Simulation summary

H2O adsorbed on Ru(0001) precovered with 1.3 hfac per nm² (1.59 nm² cell, hfac: hexafluoroacetylacetonate) was studied in rev-vdW-DF2, where its q_Bader(ads) equals 0.10 e, its work function shift upon adsorption equals -0.14 eV and its largest harmonic frequency of the adsorbed species equals 3341 cm^-1. Bi on Al's site in alpha-Al2O3 (charge -1, spin 1/2, about C3 symmetry, nucleus: Al with 6 O at 1.80 to 1.99 Å, 3.92 Å from the atom with the most spin, mean of 3 alike) was studied in r2SCAN on HSE06 geometries, where its ²⁷Al quadrupolar coupling constant equals -5.01 MHz and its Voronoi spin population of the atom equals 0.002 electrons. Substitutional silver on the gallium site (Ag_Ga) in AlGa7As8 (space group F-43m) (ordered-alloy host, Wyckoff position 24g, coordinated by 4 As atoms (mean bond length 2.46 Å)) was studied in DD-RSH-CAM, where its distance between Ag and its nearest neighbor As in the 0 charge state equals 2.51 Å, its off-center displacement of Ag (charge state 0) equals 0.01 Å, its distance between Ag and its nearest neighbor As in the -1 charge state equals 2.51 Å and its off-center displacement of Ag (charge state -1) equals 0.02 Å. H3PO4-assisted hydrolysis of the Si–O bond in Si(OH)3-OGa(OH)2(H2O) (gallium silicate cluster model) in aqueous solution (3 added explicit waters, c(etchant) = 1 mol/L, along the associative path) was studied in ωB97M-V/SMD//B3LYP-D4 (remark: this method missed its lab check; B3LYP-D4 and ωB97M-V disagree, so the saddle may be misplaced; the metal has fewer neighbors than in many solids, so may react far more easily than its film; the metal may hold too few waters; forms with a further bridge, which can be much lower, were left out), where its continuum solvation contribution to the Gibbs energy of activation at 25 °C equals -38.0 kJ/mol, its ΔZPE‡ at 25 °C equals 1.0 kJ/mol, its thermal enthalpy contribution to the Gibbs free energy of activation at 25 °C equals -4.3 kJ/mol and its entropic component of the activation free energy (−TΔS, 25 °C) equals 10.5 kJ/mol. polar orthorhombic (Pca21) Hf0.5Zr0.5O2 with Sr on 6.25% of the cation sites and W on 6.25% of the cation sites (stress-free, one quasi-random Hf14Zr14Sr2W2O64 cell, single domain, axis 1 the long one and 3 along the polarization as counted from fluorite) was studied in LDA (remark: not checked against measurements), where its e33 equals -1.75 C/m2, its e31 equals -1.50 C/m2, its e32 equals -1.50 C/m2, its e15 equals -0.15 C/m2 and its e24 equals 0.79 C/m2. Within r2SCAN+rVV10, the band of the antisymmetric Mo-Cl stretch of Cl bonded to Mo (one mode per cell) at the reacting site before the step O-MoCl4* + BEt3 → O-MoEtCl3* + BEt2Cl (earlier: MoCl5 binds at O-H and loses Cl as HCl) on α-cristobalite SiO2(101) with 4.9 single silanols per nm² (1.6 nm² cell) (remark: not checked against measurements; less sure, as it couples to atoms that were held) is found to have a per-cell infrared absorption intensity for light polarized normal to the surface of 3.2 km/mol. Within HISS, oxygen-vacancy–nitrogen complex near the amorphous HfO2/amorphous SiO2 interface (model no. 2) (0.3 angstroms inside the HfO2 (amorphous) from interface 1) (remark: one site in one model; a metastable level in HSE06; the passivant doesn't stay bonded at the defect; a nearby site is lower; a lower state of another sort isn't counted; includes a wider rearrangement of the stack; its depth differs with its charge; the same calculation in HSE06 missed its lab check) is found to have a +4/+3 trap level above the valence band edge of amorphous HfO2 of 1.88 eV. The V_B–Cl complex in TiB2 (space group P6/mmm) (3 B and 6 Ti around the chlorine atom) was studied in r2SCAN+rVV10 on rescaled r2SCAN geometries (remark: not checked against measurements), where its vacancy trapping energy of interstitial chlorine neglecting zero-point energy (positive when trapping is favorable) equals 6.49 eV and its Cl–vacancy binding energy (relative to interstitial Cl, positive for attraction, with r2SCAN ZPE correction) equals 6.54 eV.